Calculated properties

With r²SCAN, we obtain for a neutral silicon vacancy (next to 5 Ge and 5 W) in monoclinic WGeSi [Cm] (periodic cell with 36 atoms) a density of states within about 0.4 eV of the Fermi level of 0.296 states/eV per atom. Calculations on a neutral Se vacancy (site 3 of 4) in TaW3Se8 [Pmm2] (24-atom cell) with PBE+D3(BJ) (remark: doubtful) yield a density of states within about 0.4 eV of the Fermi level of 0.310 states/eV per atom.